gas-phase dissociation InPhCl2 → InPhCl + Cl
functional: PBE0-D3(BJ)//ωB97X-D3(BJ)
remark: not checked against measurements
bond dissociation energy at 0 K: 3.89 eV

dissociation of gaseous LaCl into La and Cl atoms
functional: CCSD(T)//ωB97X-D3(BJ)
remark: not checked against measurements; includes a large, rough spin-orbit shift; a ground state's spin is unsure; spin-contaminated; an atom's spin-orbit lowering may be too small
bond dissociation energy at 0 K: 5.00 eV

gas-phase dissociation ZnH(OiPr) → Zn(OiPr) + H
functional: B2GP-PLYP-D3(BJ)//ωB97X-D3(BJ)
remark: not checked against measurements
bond dissociation energy at 0 K: 3.34 eV

the gas-phase dissociation TaMe4 → TaMe3 + CH3
functional: ωB97M-V//ωB97X-D3(BJ)
remark: not checked against measurements; a structure keeps a stray imaginary mode; a ground state's spin is unsure; spin-contaminated
bond dissociation energy at 0 K: 3.06 eV

gas-phase dissociation Hf(MeCp)Me(OMe) → Hf(MeCp)(OMe) + CH3
functional: PBE0-D3(BJ)//ωB97X-D3(BJ)
remark: not checked against measurements
bond dissociation energy at 0 K: 3.11 eV

the gas-phase dissociation Ti(SH) → Ti + SH
functional: r2SCAN-D4//ωB97X-D3(BJ)
remark: not checked against measurements; a ground state's spin is unsure
bond dissociation energy at 0 K: 3.91 eV

gas-phase dissociation Si(NMe2)2(OMe) → Si(NMe2)(OMe) + NMe2
functional: B2GP-PLYP-D3(BJ)//ωB97X-D3(BJ)
remark: not checked against measurements
bond dissociation energy at 0 K: 1.90 eV

the gas-phase dissociation NbO(OMe) → Nb(OMe) + O
functional: PBE0-D3(BJ)//ωB97X-D3(BJ)
remark: not checked against measurements
bond dissociation energy at 0 K: 7.26 eV

gas-phase bond fission of SnClI2 yielding SnI2 + Cl
functional: r2SCAN-D4//ωB97X-D3(BJ)
remark: not checked against measurements
bond dissociation energy at 0 K: 2.27 eV

gas-phase dissociation B(OEt)3 → B(OEt)2 + OEt
functional: PBE0-D3(BJ)//ωB97X-D3(BJ)
remark: not checked against measurements; a structure keeps a stray imaginary mode
bond dissociation energy at 0 K: 5.49 eV

gas-phase bond fission of AlH2Br yielding AlHBr + H
functional: PBE0-D3(BJ)//ωB97X-D3(BJ)
remark: not checked against measurements
bond dissociation energy at 0 K: 3.31 eV

gas-phase dissociation GaMeEt → GaMe + C2H5
functional: ωB97M-V//ωB97X-D3(BJ)
remark: not checked against measurements
bond dissociation energy at 0 K: 1.15 eV